Compound & System & Functional & Remark & Result \\
\hline
H interstitial at Si3N4/polar GaN interfaces & within amorphous Si3N4, 1.8 Å from interface 2, where it meets the (000-1) nitrogen face of GaN, attached to 1 N at charge +1 versus 1 Si at charge -1 & r²SCAN & one site in one model; a metastable level in HSE06; the H stays a proton, with its electrons on the stack's own atoms; its depth differs with its charge; the same calculation in HSE06 missed its lab check & Et − Ev (0/-1), GaN 2.30 eV \\
an O vacancy near the interface of Al2O3 on GaN(0001) & 2.9 Å into the amorphous Al2O3 from interface 2, the N face, (000-1), of GaN against Al2O3, at a site bonded to 3 Al & HSE06 & one site in one model; a metastable level; includes a wider rearrangement of the stack; a lower structure may be missing; this method missed its lab check & Et − Ev (+2/+1), GaN 2.02 eV; CTL (+2/+1) depth below the GaN CBM 1.19 eV; Et − Ev (+2/+1), a-Al2O3 3.15 eV; energy from the +2/+1 transition level up to the amorphous Al2O3 CBM 2.28 eV \\
a Ga dangling bond (backed by three N) with added OH near the interface of SiO2 on the polar faces of GaN & 0.7 Å into the GaN from interface 1, the Ga face, (0001), of GaN against SiO2 & r²SCAN & one site in one model; a metastable level in HSE06; a lower structure may be missing; the passivant also bonds to other atoms; the defect moves or rebonds away from this site; the same calculation in HSE06 missed its lab check & Et − Ev (+1/0), GaN 1.08 eV \\